DFT results

Within DFT-r2SCAN, monoclinic Ba2PuO2(AsO4)2 (space group C2/m, No. 12) is found to have a volume of 16.7 Å³/atom.

tetragonal NiPd2Zn3 (space group P4/mmm, No. 123) was studied in DFT-r2SCAN, where its volume equals 13.2 Å³/atom.

cubic Ca3Pd6Ga2 (space group Im-3m, No. 229) was studied in DFT-r2SCAN, where its interband ε2 (0.5 eV) equals 54, its interband ε2 (0.75 eV) equals 30, its interband ε2 (1 eV) equals 29, its interband ε2 (1.25 eV) equals 22, its interband ε2 (1.5 eV) equals 16 and its interband ε2 (2 eV) equals 15.

Within DFT-r2SCAN, Pt5AlP (space group P4/mmm) is found to have a formation energy of -0.66 eV/atom.

rhombohedral CuIn2SbO6 (space group R3, No. 146) was studied in DFT-r2SCAN, where its states at the Fermi level per eV per atom of its element (Cu 3d) equals 1.09, its states at the Fermi level per eV per atom of its element (In 5s) equals 0.005, its states at the Fermi level per eV per atom of its element (In 5p) equals 0.003, its states at the Fermi level per eV per atom of its element (Sb 5s) equals 0.002, its states at the Fermi level per eV per atom of its element (Sb 5p) equals 0.002 and its states at the Fermi level per eV per atom of its element (O 2p) equals 0.027.

Within DFT-r2SCAN, rhombohedral Li4RaP2 (space group R-3m, No. 166) is found to have a mean electron effective mass of 0.43 m_e.

Pd3Pt2In (space group P21/m) was studied in DFT-r2SCAN, where its formation energy equals -0.32 eV/atom.

Within DFT-r2SCAN, tetragonal RaGdCuO2(BO3) (space group P4bm, No. 100) is found to have a sizes of spin moments (with spin-orbit coupling, Gd) of 6.87 μB and a sizes of spin moments (with spin-orbit coupling, Cu) of 0.50 μB.